Calculated properties

Formula, Symmetry, Method, Shear modulus [GPa], Young's modulus [GPa]
Ca₂AlCrO₅, Ima2, r²SCAN, 83, 210
BiIn₄Te₃, I4/mmm, r2SCAN+rVV10, 23, 61
Al₇W₁₂MoO₄₈, P1, r²SCAN, 38, 89
Ca₅Ge₃O₁₁, P1̄, r2SCAN+rVV10, 41, 105